First-principles data

| formula | case | theory | remark | result |
|---|---|---|---|---|
| Si(NHSiH$_3$)(OH)$_2$-NHSiH$_3$ + NH$_4$⁺/HF$_2$⁻ reaction in water (Si–N cleavage, silicon nitride cluster model) | associative (A) path, second alternative to the lowest found, 3 added explicit waters, 1 M preassembled etchant | ωB97M-V/C-PCM//B3LYP-D4 | this method missed its lab check; ωB97M-V's Si-N barriers are far below those from measured etch rates | activation free energy at 25 °C (largest rise from the reactants or any earlier minimum) 60.6 kJ/mol |
| aqueous Ge-Si scission with OH⁻ as the etching species (GeH$_2$(SiH$_3$)-SiH$_3$ cluster for SiGe) | no added explicit water, 1 mol L⁻¹ etchant, direct reaction path bypassing any adduct | r²SCAN-D4/SMD//B3LYP-D4 | this method missed its lab check; with so few waters the barrier may be far off; ωB97M-V's barriers for Ge and SiGe are far above those from measured etch rates | activation free energy at 25 °C (largest rise from the reactants or any earlier minimum) 68.8 kJ/mol; decadic logarithm of the Eyring–Polanyi rate per bond in s⁻¹ at 25 °C with etchant at 1 mol dm⁻³ 0.7 |
| Si–O bond scission in Si(OH)$_2$F-OSi(OH)$_3$, a molecular model of SiO$_2$, via acidic hydrolysis with H$_3$O⁺ in water | 4 additional explicit water molecules, 1 M etchant, associative mechanism | LC-ωPBE-D3(BJ)/SMD//B3LYP-D4 | this method missed its lab check; probably too high, as the hydronium must stay beside the bond | activation free energy at 25 °C (largest rise from the reactants or any earlier minimum) 67.7 kJ/mol; decadic logarithm of the Eyring–Polanyi rate per bond in s⁻¹ at 25 °C with etchant at 1 mol dm⁻³ 0.9 |
| the aqueous cleavage of the Si-F bond of Si(OH)3-F by acid hydrolysis with H3O⁺ | 6 further explicit waters, etchant at 1 mol/L, an alternative to the lowest path found, associative path | r²SCAN-D4/SMD//B3LYP-D4 | this method missed its lab check; probably too high, as the hydronium must stay beside the bond | activation free energy at 25 °C (largest rise from the reactants or any earlier minimum) 71.5 kJ/mol |
| aqueous cleavage of the Si-C bond of Si(OH)F2-CH2SiH3 (a cluster model of SiC or SiCO) by OH⁻ with N(CH3)4⁺ | associative route in 1 M pre-associated etchant with 3 extra explicit solvent waters | PBE0-D3(BJ)/SMD//B3LYP-D4 | this method missed its lab check | activation free energy at 25 °C (largest rise from the reactants or any earlier minimum) 119.9 kJ/mol; common logarithm of the transition-state theory (TST) rate per bond per second with 1 molar pre-associated etchant at 25 °C -8.2 |
| aqueous Si-Sn oxidation by CH3CO3H (SiGeSn cluster model: SiH$_3$-SnH$_3$) | +3 explicit H2O, 1 M etchant, 1-step oxidation, alternative to the lowest route found | r²SCAN-D4/SMD//B3LYP-D4 | this method missed its lab check | activation free energy at 25 °C (largest rise from the reactants or any earlier minimum) 69.7 kJ/mol |
| aqueous-phase reaction Si(OH)$_3$-Si(SiH$_3$)$_2$GeH$_3$ + H2O (Si–Si cleavage, SiGe cluster model) | competing associative path, not the lowest found, 3 extra explicit waters, pure water | r²SCAN-D4/SMD//B3LYP-D4 | this method missed its lab check | activation free energy at 25 °C (largest rise from the reactants or any earlier minimum) 66.0 kJ/mol |
| Si-N bond scission by aqueous HF in Si(OH)$_3$-NH$_2$ (a model cluster for Si3N4) | 1 extra explicit H2O, 1 M etchant, associative mechanism | DLPNO-CCSD(T)/CBS//B3LYP-D4 plus ωB97M-V/SMD solvation | this method missed its lab check; another of the molecules may react from a side branch more easily; ωB97M-V's Si-N barriers are far below those from measured etch rates | activation free energy at 25 °C (largest rise from the reactants or any earlier minimum) 39.8 kJ/mol; decadic logarithm of the Eyring–Polanyi rate per bond in s⁻¹ at 25 °C with etchant at 1 mol dm⁻³ 5.8 |
| F⁻-induced Si–C bond rupture in Si(OH)$_3$-CH$_2$Si(OH)$_3$ (a molecular model of SiC or SiCO) in aqueous media | 3 additional explicit water molecules, 1 M etchant, associative mechanism | LC-ωPBE-D3(BJ)/SMD//B3LYP-D4 | this method missed its lab check | activation free energy at 25 °C (largest rise from the reactants or any earlier minimum) 146.2 kJ/mol; decadic logarithm of the Eyring–Polanyi rate per bond in s⁻¹ at 25 °C with etchant at 1 mol dm⁻³ -12.8 |
| HO$_2$⁻-induced Si–O scission in Si(OSiH$_3$)$_2$F-OSiH$_3$ (a cluster mimicking SiO$_2$) in aqueous medium via a pathway that preserves the reagent's O–O bond | 3 additional explicit water molecules, 1 M etchant, associative mechanism | r²SCAN-D4/SMD//B3LYP-D4 | this method missed its lab check; another of the molecules may react from a side branch more easily | activation free energy at 25 °C (largest rise from the reactants or any earlier minimum) 61.7 kJ/mol; decadic logarithm of the Eyring–Polanyi rate per bond in s⁻¹ at 25 °C with etchant at 1 mol dm⁻³ 2.0 |
| Si-O bond breaking by HF(aq) in SiO$_2$ modeled as a Si(OH)F$_2$-OSiH$_3$ cluster | no explicit water beyond the model, etchant concentration 1 mol·L⁻¹, secondary associative path (not the lowest found) | LC-ωPBE-D3(BJ)/SMD//B3LYP-D4 | this method missed its lab check | activation free energy at 25 °C (largest rise from the reactants or any earlier minimum) 100.5 kJ/mol |
| aqueous cleavage of the Ge-Ge bond of Ge(OH)2-Ge on an edge of a ten-atom cage cut from germanium and capped with H, as on a (100) face (a cluster model of germanium) by HF2⁻ | extra explicit waters: 3, etchant: 1 M, mechanism: direct (no adduct), path: alternative to the lowest found | PBE0-D3(BJ)/SMD//B3LYP-D4 | this method missed its lab check; ωB97M-V's barriers for Ge and SiGe are far above those from measured etch rates | activation free energy at 25 °C (largest rise from the reactants or any earlier minimum) 114.6 kJ/mol |
| attack of aqueous F⁻, accompanied by NH$_4$⁺, on SiGe (modeled by the SiH(GeH$_3$)$_2$-GeH$_3$ cluster) with rupture of the Si–Ge bond | associative route in 1 M pre-associated etchant with 3 extra explicit solvent waters | PBE0-D3(BJ)/SMD//B3LYP-D4 | this method missed its lab check; ωB97M-V's barriers for Ge and SiGe are far above those from measured etch rates | activation free energy at 25 °C (largest rise from the reactants or any earlier minimum) 104.0 kJ/mol; common logarithm of the transition-state theory (TST) rate per bond per second with 1 molar pre-associated etchant at 25 °C -5.4 |
| aqueous oxidation of the Si-Si bond of SiH(OSiH3)2-SiH3 (a cluster model of silicon's native oxide) by H2O2 with F⁻ | 3 additional explicit water molecules, 1 M preassociated etchant, stepwise oxidation | ωB97M-V/C-PCM//B3LYP-D4 | this method missed its lab check | activation free energy at 25 °C (largest rise from the reactants or any earlier minimum) 70.1 kJ/mol; common logarithm of the transition-state theory (TST) rate per bond per second with 1 molar pre-associated etchant at 25 °C 0.5 |
| aqueous cleavage of the Si-O bond of Si(OH)3-OSO2OH (a cluster model of SiO2 in sulfuric acid) by OH⁻ with N(CH3)4⁺ | associative route in 1 M pre-associated etchant with 3 extra explicit solvent waters | ωB97M-V/SMD//B3LYP-D4 | this method missed its lab check; rough, as its top isn't a saddle | activation free energy at 25 °C (largest rise from the reactants or any earlier minimum) 42.9 kJ/mol; common logarithm of the transition-state theory (TST) rate per bond per second with 1 molar pre-associated etchant at 25 °C 5.3 |
| HO$_2$⁻ attack on the Ti-N bond of TiF$_3$-NHTi(OH)$_3$ in water, with the O-O bond of HO$_2$⁻ kept intact (cluster model of an oxidised Ti nitride surface) | 3 additional explicit waters, etchant concentration 1 mol/L, via initial coordination of the entering group to the metal | ωB97M-V/C-PCM//B3LYP-D4 | this method missed its lab check; the metal has fewer neighbors than in many solids, so may react far more easily than its film; the metal may hold too few waters; ωB97M-V's barriers on metals are below measured ones; forms with a further bridge, which can be much lower, were left out | activation free energy at 25 °C (largest rise from the reactants or any earlier minimum) 37.0 kJ/mol; decadic logarithm of the Eyring–Polanyi rate per bond in s⁻¹ at 25 °C with etchant at 1 mol dm⁻³ 6.3 |